Calculated properties

formula	symmetry	theory	result
K3Mg2SbO6	C2/m	DFT (r2SCAN)	field gradient Vzz (Mg) 1.04 ×10²¹ V/m²; field gradient's asymmetry (Mg) 0.14; quadrupole coupling size (Mg) 5.00 MHz; highest NQR line (Mg) 1.49 MHz; field gradient Vzz (Sb) 3.71 ×10²¹ V/m²; field gradient's asymmetry (Sb) 0.05
monoclinic NbScO₄	C2/m, #12	DFT (r2SCAN)	elastic constant (C11) 258 GPa; elastic constant (C12) 128 GPa; elastic constant (C13) 101 GPa; elastic constant (C22) 324 GPa; elastic constant (C23) 81.5 GPa; elastic constant (C33) 299 GPa
tetragonal Hg₂RbCsF₈	I-4, #82	DFT (r2SCAN)	mean Bader charge (Cs) 0.94 e; mean Bader charge (Rb) 0.92 e; mean Bader charge (Hg) 1.59 e; mean Bader charge (F) -0.63 e
tetragonal Cd₃AuMg₂Sc₂	P-4m2, #115	DFT (r2SCAN)	width of hyperbolic range 0.00 eV; mean interband ε2 from 800 to 2500 nm 34
orthorhombic SrV₂O₉P₂	Pnma, #62	r²SCAN+U	magnetisation 0.26 T
tetragonal ScYLa	P4/nmm, #129	DFT (r2SCAN)	electrons per atom (filled shells, La 5d) 2.3; band centre from the Fermi level (filled shells, La 5d) -0.90 eV; electrons per atom (filled shells, La 4f) 0.1; band centre from the Fermi level (filled shells, La 4f) -0.57 eV; electrons per atom (filled shells, Y 4d) 2.0; band centre from the Fermi level (filled shells, Y 4d) -0.89 eV
rhombohedral PtRu	R-3m, #166	DFT (r2SCAN)	field gradient Vzz (Ru) 1.15 ×10²¹ V/m²; field gradient's asymmetry (Ru) 0.00; quadrupole coupling size (Ru) 12.8 MHz; highest NQR line (Ru) 3.83 MHz
Sr3IrN3	P63/m	DFT (r2SCAN)	plasma frequency 1.62 eV; rms Fermi velocity 2.04 ×10⁵ m/s; resistivity times mean free path 43.7 ×10⁻¹⁶ Ω m²; lowest plasma frequency 0.78 eV; highest plasma frequency 2.57 eV; resistivity times mean free path along best axis 19.2 ×10⁻¹⁶ Ω m²